First-principles data

GaN(000$\bar{1}$):H, neutral Ge atom on Ga's site, 3/4 ML H, 1.05 nm² supercell by r2SCAN+rVV10 (remark: the polar slab has an unscreened field) -> q$_{Bader}$(Ge), fourth atomic layer 2.04 e, net Bader charge on the Ge atom in the sixth atomic layer 2.05 e